{"compound": "CaRh4Ge2", "space_group": "P42/mnm", "method": "r2SCAN", "imaginary dielectric function ε2 (interband only) at 3 eV": 14, "imaginary dielectric function ε2 (interband only) at 5 eV": 5.5}
{"compound": "Ti2Ni2Ir2ZnAl", "space_group": "P-4m2", "method": "r2SCAN", "imaginary dielectric function ε2 (interband only) at 0.5 eV": 35, "imaginary dielectric function ε2 (interband only) at 0.75 eV": 23, "imaginary dielectric function ε2 (interband only) at 1 eV": 20, "imaginary dielectric function ε2 (interband only) at 1.25 eV": 22, "imaginary dielectric function ε2 (interband only) at 1.5 eV": 27, "imaginary dielectric function ε2 (interband only) at 2 eV": 25}
{"compound": "La2Cu3Al", "space_group": "P63/mmc", "method": "r2SCAN", "imaginary dielectric function ε2 (interband only) at 3 eV": 9.4, "imaginary dielectric function ε2 (interband only) at 5 eV": 7.4}
{"compound": "CaPdBi3", "space_group": "Amm2", "method": "r2SCAN+rVV10", "imaginary dielectric function ε2 (interband only) at 3 eV": 10, "imaginary dielectric function ε2 (interband only) at 5 eV": 6.1}
{"compound": "Ag9Au2Sn", "space_group": "P4/mmm", "method": "r2SCAN", "imaginary dielectric function ε2 (interband only) at 3 eV": 3.4, "imaginary dielectric function ε2 (interband only) at 5 eV": 4.0}
{"compound": "Pt15ZnSn4", "space_group": "P4/mmm", "method": "r2SCAN", "imaginary dielectric function ε2 (interband only) at 0.5 eV": 25, "imaginary dielectric function ε2 (interband only) at 0.75 eV": 20, "imaginary dielectric function ε2 (interband only) at 1 eV": 26, "imaginary dielectric function ε2 (interband only) at 1.25 eV": 35, "imaginary dielectric function ε2 (interband only) at 1.5 eV": 39, "imaginary dielectric function ε2 (interband only) at 2 eV": 41}
{"compound": "Y3SiSe2", "space_group": "Immm", "method": "r2SCAN", "imaginary dielectric function ε2 (interband only) at 0.5 eV": 4.2, "imaginary dielectric function ε2 (interband only) at 0.75 eV": 1.3, "imaginary dielectric function ε2 (interband only) at 1 eV": 1.1, "imaginary dielectric function ε2 (interband only) at 1.25 eV": 3.5, "imaginary dielectric function ε2 (interband only) at 1.5 eV": 3.4, "imaginary dielectric function ε2 (interband only) at 2 eV": 7.4}
{"compound": "Pd8ZnAl2", "space_group": "C2/m", "method": "r2SCAN", "imaginary dielectric function ε2 (interband only) at 0.5 eV": 60, "imaginary dielectric function ε2 (interband only) at 0.75 eV": 33, "imaginary dielectric function ε2 (interband only) at 1 eV": 30, "imaginary dielectric function ε2 (interband only) at 1.25 eV": 29, "imaginary dielectric function ε2 (interband only) at 1.5 eV": 23, "imaginary dielectric function ε2 (interband only) at 2 eV": 17}